First-principles data

Within r²SCAN, Mo3Mn3Ir3Si2Ge in Imm2 (remark: doubtful) is found to have a formation energy per atom of -0.4 eV per atom.
Within PBEsol, K<sub>2</sub>AcScSe<sub>4</sub> in P2/m, #10 is found to have a formation energy per atom of -1.7 eV per atom.